{"compound": "Bi3SbTe6", "space_group": "Pm", "system": "sheet, 1 layer", "method": "HSE06@PBE", "E_vac − E_CBM [eV]": 4.1}
{"compound": "scheelite-type YVO4(001)", "space_group": "I4_1/a, tetragonal", "system": "film thickness 5.7 Å", "method": "PBE", "E_vac − E_CBM [eV]": 4.2}
{"compound": "InB2N3", "space_group": "R-3c, rhombohedral", "system": "freestanding sheet, 3 ML", "method": "LDA", "E_vac − E_CBM [eV]": 3.8}
{"compound": "Sb2Se2Te", "space_group": "R-3m, rhombohedral", "system": "freestanding sheet, 3 ML", "method": "PBE+D3(BJ)", "E_vac − E_CBM [eV]": 4.7}